Calculations on substitutional Sb on the Hf site in ordered Hf0.5Zr0.5O2 in P21, monoclinic (ordered compound, μi set to the pure elements) with HSE06 hybrid DFT (remark: a hybrid suits this metal reservoir poorly; not checked against measurements) yield an E_form (EF at midgap) of 7.51 eV, a preferred defect charge q with the electron chemical potential at mid-gap of 1 e, a ΔEf(q = +1) with the Fermi energy at the VBM of 4.64 eV and a ΔEf(q = -1) with the Fermi energy at the VBM of 11.16 eV. With HSE06 (relaxed in HSE06), we obtain for H interstitial in 3:1:2 (In:Ga:Zn) amorphous In-Ga-Zn oxide (sample-averaged) (remark: a learned potential made the glass; not checked against measurements; the RPA puts such levels lower in energy; some of its traps are shallow in r2SCAN, and may ionise in a larger cell) an EC − ε(+1/-1) with each charge state at its lowest-energy site of -0.79 eV. Calculations on gaseous Mo(OHCH2O)(OH)F2 with r2SCAN-D4//ωB97X-D3(BJ) (remark: the singlet is spin-contaminated, so the true gap may be twice this) yield a singlet–triplet splitting E(S) − E(T) of 42.9 kJ mol⁻¹. With RPBE//rev-vdW-DF2, we obtain for an adlayer of SiF on Si-terminated TiSi(210) (axes b < c < a) (0.97 nm² cell) (remark: not checked against measurements) an average formation energy per adsorbate at a coverage of 1.0 nm⁻², relative to gas-phase HF, SiH4 and H2 of -0.51 eV, an average formation energy per adsorbate at a coverage of 6.2 nm⁻², relative to gas-phase HF, SiH4 and H2 of -1.07 eV, an average formation energy per adsorbate at a coverage of 8.2 nm⁻², relative to gas-phase HF, SiH4 and H2 of -1.00 eV, an average formation energy per adsorbate at a coverage of 10.3 nm⁻², relative to gas-phase HF, SiH4 and H2 of -0.93 eV, an average formation energy per adsorbate at a coverage of 12.3 nm⁻², relative to gas-phase HF, SiH4 and H2 of -0.79 eV and an average formation energy per adsorbate at a coverage of 13.3 nm⁻², relative to gas-phase HF, SiH4 and H2 of -0.66 eV. Calculations on the reaction H2(g) + Cl* → H* + HCl(g) (exchange with a surface group; the two bonds swap partners) at a surface Si atom on Cl-covered Si(001)-2×1 (2.36 nm² cell) with HSE06-D3(BJ)//r2SCAN+rVV10 (remark: not checked against measurements) yield an energy barrier measured from the adsorbed state of 1.99 eV, a ΔE‡ measured from the infinitely separated reactants of 1.94 eV and a reverse barrier from the adsorbed products of 1.34 eV. Calculations on cleavage of chlorine from surface-bound SiCl3, with SiCl2 and Cl both staying adsorbed, on tetragonal MoSi2(112) terminated by silicon with RPBE//rev-vdW-DF2 yield a forward activation barrier from the adsorbed reactant of 0.61 eV. Calculations on an isolated neutral Cr–Zn atom pair (lowest electronic state obtained, classical binary collision, repulsive part of the potential only, chromium on zinc at rest, incident energy in the lab frame) with scalar-relativistic r2SCAN (remark: not checked against measurements) yield a stopping cross section due to elastic nuclear collisions at 180 eV of 309 eV Å², a stopping cross section due to elastic nuclear collisions at 539 eV of 550 eV Å², a stopping cross section due to elastic nuclear collisions at 1795 eV of 952 eV Å² and a stopping cross section due to elastic nuclear collisions at 5386 eV of 1490 eV Å². Calculations on a Ga vacancy in monoclinic gallia (charge +2, spin 3/2, on the Ga site with 4 O at a mean 1.84 Å, about C1 symmetry, nucleus: O with 3 Ga at 1.87 to 2.01 Å, 4.83 Å from the atom with the most spin, mean of 2 alike) with HSE06 hybrid DFT (remark: a lower, rearranged state exists; the state is in doubt; the ground state is unsure) yield a p-orbital spin population in the atom's PAW sphere of 0.421 electrons. With rev-vdW-DF2//r2SCAN+rVV10, we obtain for MoO2Cl2 adsorbed on a full inhibitor layer of chlorotrimethylsilane (bound by SiMe3Cl + H* → SiC3H9* + HCl; 2.7 per nm²), less one molecule per cell, on non-crystalline Al2O3 with 7.2 surface OH groups per square nanometer (1.11 nm² supercell) (remark: not checked against measurements; one patch of a glass that a learned potential made; the slab has a lower form) an adsorption energy of the intact molecule, negative when bound of -0.93 eV. Calculations on gaseous Fe(CO)2(NO)2⁻ (doublet, anion of: dicarbonyldinitrosyliron) with ωB97X-D3(BJ) yield a distance between the central Fe atom and a coordinating C atom of 1.813 Å, a distance between the central Fe atom and a coordinating N atom of 1.771 Å, a carbon–iron–carbon angle of 93 degrees, a C-Fe-N bond angle of 110 degrees and a nitrogen–iron–nitrogen angle of 121 degrees. With r2SCAN+rVV10//rev-vdW-DF2, we obtain for CH3NCH* dissociation into CH3N* and CH* on the N/Ti-terminated TiN(100) surface (remark: the same calculation in rev-vdW-DF2 missed its lab check) a forward activation barrier from the adsorbed reactant of 1.68 eV. Calculations on Ta substituting for one Si atom at a depth of 2.5 Å in Si-terminated tetragonal WSi2(112) with BEEF-vdW on rescaled rev-vdW-DF2 geometries (remark: the same calculation in rev-vdW-DF2 missed its lab check on pure metals) yield a reaction energy ΔE for host + Ta(s) → Ta-substituted host + Si(s) of 1.28 eV and a ΔE_seg (this site minus the equivalent site at 4.4 Å depth) of -0.30 eV. With BEEF-vdW on rescaled rev-vdW-DF2 geometries, we obtain for Ti in place of one Nb atom 3.3 Å below the Si-terminated NbSi2(10-12) surface (remark: the same calculation in rev-vdW-DF2 missed its lab check on pure metals) a reaction energy ΔE for host + Ti(s) → Ti-substituted host + Nb(s) of -0.01 eV and a ΔE_seg (this site minus the equivalent site at 4.1 Å depth) of -0.11 eV. With r2SCAN+rVV10, we obtain for an N atom (in C8H25HfN4; bonded to H, 2 C and Hf; donating an H bond to O) of reacted Hf(NMe2)4 (turned into C8H25HfN4 (with H from the slab, on Hf and O)) on non-crystalline HfO2 carrying 6.7 OH per nm² of surface (surface concentration Γ = 0.84 nm⁻²) (remark: one small patch, and a learned potential made the glass; other products may be lower) a length of the N–H bond of 1.04 Å, a length of the N–C bond of 1.47 Å, a length of the N–Hf bond of 2.36 Å, a donated H-bond length (H···O) of 1.78 Å and a perpendicular height above the outermost heavy atom of the adsorbate-free substrate of 0.8 Å. With harmonic transition-state theory on RPBE//rev-vdW-DF2, we obtain for the loss of one H atom from adsorbed (CH3)3CNH2 to the Mo(110) surface, leaving CH3C(CH2)(CH3)NH2* and H*, at a PF3 precoverage of 3.6 per nm² (surface cell area 1.12 nm²) (remark: any barrier to entering the layer is left out; may be too fast, as any rise to the separated fragments isn't counted) a log10 of the reactive sticking probability at 300 °C, assuming no blocking by the layer of -9.4. Calculations on the band of the scissor of CH2 bonded to C and Si (one mode per cell) at the reacting site after the step O-H* + Si(nPr)(OMe)3 → O-Si(nPr)(OMe)2* + MeOH on amorphous SiO2 with 4.1 OH per nm² (1.5 nm² cell) with rev-vdW-DF2 (remark: not checked against measurements; one small patch, and a learned potential made the glass; the product may have lower forms) yield an out-of-plane IR intensity per cell of 2.2 km/mol. Calculations on the reaction Hf(NMe2)4 → C8H23HfN4* + H* (by C-H scission; Hf(NMe2)4 = tetrakis(dimethylamido)hafnium) at a full inhibitor layer of pivalic acid (bound by tBuCOOH → C5H9O2* + ½ H2; 3.8 per nm²) on bare (0001) face of ruthenium (1.57 nm² supercell, gas pressure 10 Pa) with transition-state theory on r2SCAN+rVV10 (remark: not checked against measurements; with estimated vibrations) yield an Arrhenius activation energy of the surface reaction starting from the adsorbed state at 250 °C of 1.23 eV, a base-10 logarithm of the Arrhenius A factor for reaction from the adsorbed precursor state in s⁻¹ at 250 °C of 8.6, a log10 of the rate constant from the adsorbed state in s⁻¹ at 250 °C of -3.3, a log kb (base 10, backward reaction, s⁻¹) at 250 °C of 8.3 and a decadic logarithm of the reaction probability per incident molecule at 250 °C of -16.9. Calculations on amorphous InGaZnO4 with 7.7 HBr nm⁻² adsorbed on the clean surface (1.16 nm² surface cell) with r2SCAN+rVV10 (remark: a rebuilt layer, which a real surface needn't reach; from a provisional projection; one patch of a glass that a learned potential made) yield a bond-averaged ICOHP before surface treatment for the retained back bonds to oxygen of a raised surface zinc atom binding 3 added Br of -2.58 eV and a post-modification average ICOHP of the intact back-bonds to O from a raised surface Zn coordinated to 3 added Br of -1.85 eV. Calculations on the WF3⁺ + OH⁻ channel in the electron-impact ion-pair dissociation of gas-phase WF3(OH) with PBE0-D3(BJ)//ωB97X-D3(BJ) (remark: not checked against measurements; a ground state's spin is unsure) yield a thermochemical reaction threshold ΔE(0 K) of 11.31 eV. With r2SCAN+rVV10, we obtain for Li-Hf co-doped wurtzite GaN with 4.17% Li and 8.33% Hf on the cation sites (single-domain, fully relaxed Ga42Hf4Li2N48 supercell, one special quasi-random structure) (remark: not checked against measurements) an elastic constant C11 of 321 GPa, an elastic constant C12 of 130 GPa, an elastic constant C13 of 105 GPa, an elastic constant C33 of 336 GPa and an elastic constant C44 of 86 GPa. Calculations on atomic H adsorbed on Rh(111) precovered with 4.0 CH3C per nm² (1.01 nm² cell) with r2SCAN+rVV10//rev-vdW-DF2 (remark: the same calculation in rev-vdW-DF2 missed its lab check on clean surfaces; the slab's lower magnetic state isn't used) yield a formation energy w.r.t. H2 gas of -0.65 eV and an adsorption energy relative to that on the clean surface (positive = destabilized) of -0.01 eV. With r2SCAN with spin–orbit coupling, we obtain for Pt2Mo-type VNi2 (remark: not checked against measurements) a ballistic conductance per unit area across the (111) plane of 1.33 ×10¹⁵ S/m² and a direction-averaged specific Sharvin conductance of 1.10 ×10¹⁵ S/m². Calculations on the gas-phase dissociation MoO2Cl⁺ → MoO2 + Cl⁺ with ωB97M-V//ωB97X-D3(BJ) (remark: not checked against measurements) yield an energy of dissociation at 0 K of 8.09 eV. Calculations on (Zn, Ti)-codoped GaN in the rocksalt structure (12.5% and 12.5% of cation sites, respectively) (zero external stress, random alloy modelled by one Ga36Zn6Ti6N48 SQS) with DFT (PBEsol) (remark: the same calculation in HSE06 missed its lab check) yield a computed energy band gap (counting any defect levels) of 0.95 eV.